First-principles data

Formula	Space group	System	Theory	Remark	Result
ZrSiC2	No. 160	+1.6% uniaxial strain along [0001]	GGA-PBEsol	without LO-TO splitting	top zone-centre optical mode 743 cm-1
Rh2MnGe	No. 225	on the lattice of MnCo2Ge	GGA-PBE	-	lowest zone-center optical phonon frequency (negative if imaginary) 219.6 cm-1
ordered Cd0.875Hg0.125Se	No. 8	-	GGA-PBEsol	-	E_f -0.51 eV per atom
ZrCaO2Se	No. 123	-	GGA-PBE	-	bulk modulus 101 GPa
BiTe	P-3m1	-	GFN1-xTB (tight binding)	-	elastic tensor component C44 58.13 GPa; Voigt-Reuss-Hill Poisson ratio ν_VRH 0.333
Ga6N5P	No. 8	+1.5% uniaxial strain along [010]	MACE-MPA-0 (machine-learned potential)	-	E(ε) − E(0) 1.604 meV/atom; σ_uniaxial (tensile > 0) 2.613 GPa
ordered Cd0.5Hg0.5CuS2	No. 156	-	optB88-vdW	-	volume 21.9 Å^3/atom
Al2Ti3V3C4	No. 156	+2.25% shear strain between [0001] and [1-100]	WC	-	density of states N(E) averaged over approximately E_F ± 0.4 eV 0.446 states/eV per atom